Simulation summary

Calculations on ScAuSi in P-62m with HSE06 yield a calculated band gap with spin-orbit coupling of 0.00 eV.
Calculations on PtAuSn2 in Pmmn with r2SCAN yield a calculated band gap with spin-orbit coupling of 0.00 eV.
With r²SCAN+rVV10, we obtain for La2AuTe in R-3m a calculated band gap with spin-orbit coupling of 0.00 eV.
Calculations on RaLaCl4 in C2/c with HSE06 yield a calculated band gap with spin-orbit coupling of 0.00 eV.
With r2SCAN, we obtain for Cs2Tl3Bi in C2/c a calculated band gap with spin-orbit coupling of 0.00 eV.
With r2SCAN, we obtain for TiTa6W5 in Immm a calculated band gap with spin-orbit coupling of 0.00 eV.
With r2SCAN, we obtain for La2MnPt4Sb3 in P-4m2 a calculated band gap with spin-orbit coupling of 0.00 eV.
Calculations on Mg3AuGa3Ge2 in P-62m with r2SCAN yield a calculated band gap with spin-orbit coupling of 0.00 eV.
With r²SCAN+rVV10, we obtain for YPuI4 in P2/m a calculated band gap with spin-orbit coupling of 0.00 eV.
Calculations on LaNiSn3 in Cmmm with r2SCAN yield a calculated band gap with spin-orbit coupling of 0.00 eV.
With r²SCAN+rVV10, we obtain for La6AlSb2 in P-62m a calculated band gap with spin-orbit coupling of 0.00 eV.
With HSE06, we obtain for GdTa3O9 in P-1 a calculated band gap with spin-orbit coupling of 4.28 eV.